Calculated properties

With HSE06, we obtain for F in an interstitial position in IGZO in P2/m, no. 10 (Ga and Zn ordered in rows, charge +2, spin 3/2, about Cs symmetry, nucleus: O with 2 Ga at 1.84 to 2.09 Å and 1 Zn at 2.24 Å, 5.75 Å from the atom with the most spin, mean of 2 alike) a net p spin on the atom (in its PAW sphere) of 0.496 electrons.
With ωB97M-V with measured sublimation enthalpies and rev-vdW-DF2's formation energy of the solid, we obtain for the reaction Ti(CH3)2Cp2(g) + 2 SiH2I2(g) → TiSi2(s) + 12/5 CpH(g) + 4/5 H2(g) + 4 HI(g) (remark: this method missed its lab check) a reaction enthalpy at 298 K of 2.87 eV.